Simulation summary

trigonal ordered Hf0.8Zr0.2S1.2Se0.8 [P3m1] (P = 0.5 GPa) was studied in rev-vdW-DF2, where its electron effective mass equals 0.53 m0.
Within HSE, Sr2CaNAs [Imma] is found to have an electron effective mass of 0.21 m0.
rhombohedral SnCaC2O6 [R-3] (biaxially strained by +3% in the (0001) plane, cell otherwise fixed) was studied in HSE (remark: doubtful), where its electron effective mass equals 1.25 m0.
Within TASK, tetragonal zinc metatitanate [I4/mcm] (remark: doubtful) is found to have an electron effective mass of 0.84 m0.